With B3LYP-D4/C-PCM, we obtain for the second transition state in the aqueous cleavage of the Sn-O bond of Sn(OH)3-OIn(OH)2(H2O) (a cluster model of an oxide of In, Ga, Zn or Sn, such as IGZO or ITO) by H2O2 (keeping its O-O bond) (3 further explicit waters, etchant at 1 mol/L, a path on which the metal first binds the new group; at this point: Sn-O breaks) a length of the Sn–O bond to the leaving group of 3.173 Å and an abs(ν_imag) of 84 1/cm.